First-principles data

## a-InGaO (In:Ga = 3:1), In atom (bonded to 5 O at 2.10 to 2.19 Å), defect-free, quenched sample 6
LAK on r2SCAN geometries results
remark: such values missed their lab check, which had only other elements; a learned potential made the glass
¹¹⁵In quadrupolar coupling constant C_Q: 268 MHz